Simulation summary

We ran optB88-vdW on TaNb₆C₇ (R-3m) and found that its N(E) within ~0.4 eV of E_F is 0.372 states/eV per atom.
When a (010)-oriented surface of Ba₂AlSb (Amm2) (10.5 Å film) is calculated with PET-OMat-S (machine-learned potential), the specific surface energy is 0.45 J/m2.
When a 2D slab of Si₄H (with F for the outermost H) is calculated with r2SCAN, the EA is 5.72 eV.
When a substitutional Ge impurity at the Ga site (site 1 of 2) in Ga₂InP₃ (P3m1) (1 in 8) is calculated with MS2 (remark: doubtful: the moment doesn't fit the electron count, so bands are partly filled on this k-mesh), the total magnetic moment per cell is 0.667 μB and the highest spin moment of any atom is 0.080 μB.
We ran PET-MAD-S 1.6 (machine-learned potential) on a (101)-oriented surface of PdPb₂ (I4/mcm) (9.1 Å film) and found that its specific surface energy is 0.58 J/m2.
When a (110) surface slab of MgZnO₂ (about 8 Å thick ({100} on the underlying cubic axes)) is calculated with PBEsol, the computed band gap is 1.24 eV.
When TiW₂NbSi₄ (Pmm2) is calculated with PBEsol, the N(E) within ~0.4 eV of E_F is 0.483 states/eV per atom.
We ran PBE on a neutral vacancy on the C sublattice in TiHfCN (R3m) (28-atom cell, from the pure elements) (remark: doubtful: it includes the strain energy of another functional's geometry) and found that its energy of formation is 1.38 eV.